Computed values

r2SCAN+rVV10 run on intermetallic CaPtGa3 (I4mm) finished: elongation of the equilibrium shape = 1.11, flatness of the equilibrium shape = 1, share of the equilibrium shape on its main form of face = 42 %, mean surface energy of the equilibrium shape = 1.18 J/m², formation energy of a 5 nm particle = -0.538 eV per atom, sphericity of the equilibrium shape = 0.96
r2SCAN+rVV10 run on VCoB3 (Cmcm) finished: elongation of the equilibrium shape = 1.03, flatness of the equilibrium shape = 1.03, mean surface energy of the equilibrium shape = 2.902 J/m², formation energy of a 5 nm particle = -0.426 eV per atom, sphericity of the equilibrium shape = 0.90
r2SCAN meta-GGA run on intermetallic ScMn2Al5 (I4/mmm) finished: elongation of the equilibrium shape = 1, flatness of the equilibrium shape = 1.04, mean surface energy of the equilibrium shape = 1.564 J/m², formation energy of a 5 nm particle = -0.195 eV per atom
r2SCAN meta-GGA run on dicobalt germanide (Pnma) finished: elongation of the equilibrium shape = 1.026, flatness of the equilibrium shape = 1.01, share of the equilibrium shape on its main form of face = 33 %, mean surface energy of the equilibrium shape = 1.47 J/m², formation energy of a 5 nm particle = 0.146 eV per atom, sphericity of the equilibrium shape = 0.93
r2SCAN+rVV10 run on Hg2GeSe4 (I-4) (remark: with most of the surface rearranged) finished: elongation of the equilibrium shape = 1, flatness of the equilibrium shape = 1.24, share of the equilibrium shape on its main form of face = 19 %, mean surface energy of the equilibrium shape = 0.48 J/m², formation energy of a 5 nm particle = -0.188 eV per atom, sphericity of the equilibrium shape = 0.953
r2SCAN+U run on cesium chromium fluoride (CsCrF4) (P-62m) finished: elongation of the equilibrium shape = 1.4, flatness of the equilibrium shape = 1, share of the equilibrium shape on its main form of face = 61 %, mean surface energy of the equilibrium shape = 0.39 J/m², formation energy of a 5 nm particle = -3.065 eV per atom, sphericity of the equilibrium shape = 0.92
r2SCAN meta-GGA run on tetragonal molybdenum disilicide finished: elongation of the equilibrium shape = 1.07, flatness of the equilibrium shape = 1, share of the equilibrium shape on its main form of face = 27 %, mean surface energy of the equilibrium shape = 2.39 J/m², formation energy of a 5 nm particle = -0.222 eV per atom, sphericity of the equilibrium shape = 0.96
r2SCAN+rVV10 run on Hg2CuBTe4 (I-4) finished: elongation of the equilibrium shape = 1, flatness of the equilibrium shape = 1.21, share of the equilibrium shape on its main form of face = 73 %, mean surface energy of the equilibrium shape = 0.38 J/m², formation energy of a 5 nm particle = 0.073 eV per atom, sphericity of the equilibrium shape = 0.92